HSE06 hybrid DFT gives the complex formed by N on the O site and F on the O site (NO–FO) in m-ZrO2 (charge -1, spin 1/2, on the O site with 4 Zr at a mean 2.21 Å and the O site with 3 Zr at a mean 2.09 Å, about C1 symmetry, nucleus: Zr with 7 O at 2.06 to 2.30 Å, 5.7 Å from the atom with the most spin) (remark: hardly checked against measurements for such a metal; much of the isotropic part may be the PAW potential's error; the isotropic part is numerically unsure by about 3 MHz; the orbital term is left out, and may be large; the isotropic part lacks core polarization) an A(⁹¹Zr) principal value (smallest in magnitude) of -6.38 MHz, a ⁹¹Zr principal hyperfine coupling constant of intermediate magnitude of -7.62 MHz and an A(⁹¹Zr) principal value (largest in magnitude) of -8.12 MHz.